DFT results

We ran r2SCAN+rVV10 on a C atom (bonded to 3 H and Ga; one of 3 alike) of intact adsorbed GaMe3 on silylated SiO2 (α-cristobalite, (101) face) with 2.4 –OSi(CH₃)₃ and 2.4 residual OH per nm² (surface coverage 0.61 nm⁻²) (remark: one of several forms of this termination) and found that its bond length C-H is 1.09 Å, its bond length C-Ga is 1.98 Å and its height above the adsorbate-free surface's top heavy atom is -0.4 Å. When a C atom (in C2H6Ga; bonded to 3 H and Ga) of the adsorbed product of the step GaMe3 → GaMe2* + Me* on bare Mo(110) surface (surface coverage 0.89 nm⁻²) is calculated with r2SCAN+rVV10 (remark: the product may have lower forms), the bond length C-H is 1.09 Å, the bond length C-Ga is 1.97 Å and the height above the adsorbate-free surface's top heavy atom is 3.7 Å. We ran r2SCAN+rVV10 on a C atom (in C4H11NSi; bonded to 3 H and Si) of reacted SiMe3(NMe2) (split into C4H11NSi (on N and Si), H (on N) and CH3 (on Si)) on clean β-Si3N4(0001) slab (surface coverage 0.67 nm⁻²) (remark: the surface is metastable, as it has a lower form; other products may be lower) and found that its bond length C-H is 1.09 Å, its bond length C-Si is 1.89 Å and its height above the adsorbate-free surface's top heavy atom is 2.9 Å. When a C atom (in C7H5O2Ru; bonded to H, 2 C and Ru; one of 5 alike) of reacted RuCpEt(CO)2 (split into C7H5O2Ru (on Ru) and C2H5 (on Ru)) on Ru(0001)-(2×2) with 0.25 ML of O in hcp sites (surface coverage 0.99 nm⁻²) is calculated with r2SCAN+rVV10 (remark: other products may be lower), the bond length C-H is 1.08 Å, the shortest bond length C-C is 1.42 Å, the longest bond length C-C is 1.43 Å, the bond length C-Ru is 2.25 Å and the height above the adsorbate-free surface's top heavy atom is 2.6 Å. When a C atom (in CH3; bonded to 3 H, and to In of the surface) of reacted AlMe3 (split into C2H6Al (on O and Zn) and CH3 (on In)) on bare a-InGaZnO4 surface (surface coverage 0.86 nm⁻²) is calculated with r2SCAN+rVV10 (remark: one small patch, and a learned potential made the glass; other products may be lower), the bond length C-H is 1.09 Å, the bond length C-In (to the surface) is 2.16 Å and the height above the adsorbate-free surface's top heavy atom is 1.0 Å. We ran r2SCAN+rVV10 on a C atom (in C2H5O2; bonded to H, 2 O and C) of reacted acetic acid (turned into C2H5O2 (with H from the slab, on Si)) on Si(110) surface with each outermost Si atom capped by one H atom (surface coverage 0.80 nm⁻²) (remark: other products may be lower) and found that its bond length C-H is 1.10 Å, its shortest bond length C-O is 1.41 Å, its longest bond length C-O is 1.42 Å, its bond length C-C is 1.51 Å and its height above the adsorbate-free surface's top heavy atom is 2.6 Å. When a C atom (bonded to 2 H and 2 C; C-C 1.48 to 1.52 Å) of intact adsorbed butanal on amorphous Al2O3 with a surface OH density of 7.2 nm⁻² (surface coverage 0.90 nm⁻²) is calculated with r2SCAN+rVV10 (remark: one small patch, and a learned potential made the glass; the surface is metastable, as it has a lower form), the bond length C-H is 1.10 Å and the height above the adsorbate-free surface's top heavy atom is 2.0 Å. When a C atom (bonded to 3 H and Ga; C-Ga 1.97 Å) of intact adsorbed GaMe3 on hydroxylated (-111) surface of monoclinic HfO2 with 2.3 terminal and 2.3 bridging OH groups per nm² (surface coverage 0.76 nm⁻²) is calculated with r2SCAN+rVV10, the bond length C-H is 1.09 Å and the height above the adsorbate-free surface's top heavy atom is 3.1 Å.